First-principles data

Within r²SCANh, half-Heusler ZrIrAs is found to have a calculated band gap of 1.20 eV.

KLaSiSe4 [P21, monoclinic] was studied in HSE06, where its calculated band gap equals 3.00 eV.

Within HSE06, Rb2Tl2PbO6 [C2/m, monoclinic] is found to have a calculated band gap of 2.16 eV.

Within HSE06, Sb16Se21S3 [P-1, triclinic] is found to have a calculated band gap of 1.47 eV.

Ca2Cl3F [C2/m, monoclinic] was studied in HSE06, where its calculated band gap equals 6.48 eV.

LiTlCdSe3 [Cm, monoclinic] was studied in G0W0 with spin-orbit coupling, where its calculated band gap equals 1.59 eV.

Li3AlSiO5 [Pna21, orthorhombic] was studied in HSE06, where its calculated band gap equals 6.79 eV.

LiCaN [Pnma, orthorhombic] was studied in HSE06, where its calculated band gap equals 2.40 eV.

Within HSE06, AgCd2InS4 [Pmn21, orthorhombic] is found to have a calculated band gap of 1.89 eV.

Within HSE06, Mg3CdO4 [Pmn21, orthorhombic] is found to have a calculated band gap of 3.74 eV.

Within HSE06, triclinic NiV2O6 is found to have a calculated band gap of 3.08 eV.

RuCd8Ge7P16 [I-4, tetragonal] was studied in r²SCANh, where its calculated band gap equals 0.95 eV.

GeSbTe2Se [Cmc21, orthorhombic] was studied in r²SCAN+rVV10, where its calculated band gap equals 0.00 eV.

CdZn2Te2Se [Cc, monoclinic] was studied in HSE06+D3, where its calculated band gap equals 1.97 eV.

Within r²SCAN+rVV10, InSbO3 [R-3, rhombohedral] is found to have a calculated band gap of 1.07 eV.

Nb36Ga17C18As [P-6m2, hexagonal] was studied in PBEsol, where its calculated band gap equals 0.00 eV.

Within r²SCAN+rVV10, CaHgF4 [P4/mmm, tetragonal] is found to have a calculated band gap of 3.02 eV.

As measured, Sr3Al2O6 (Pa-3) has a band gap of 6.3 eV. Within HSE06, Sr3Al2O6 [R-3m, rhombohedral] is found to have a calculated band gap of 4.92 eV.

Within HSE06, CuGeAsS [Pmn21] is found to have a calculated band gap of 0.42 eV.

Bi3WO7 [C2, monoclinic] was studied in HSE06, where its calculated band gap equals 1.24 eV.

Within HSE06, CF4 [C2/c, monoclinic] is found to have a calculated band gap of 12.15 eV.

BaZnS2 [Pnma, orthorhombic] was studied in DD-r²SCANH with spin-orbit coupling, where its calculated band gap equals 3.33 eV.

Within r²SCAN+rVV10, ScWN2 [P-1] is found to have a calculated band gap of 0.25 eV.

Within HSE06, CsLuMgTe3 [Cmcm, orthorhombic] is found to have a calculated band gap of 2.48 eV.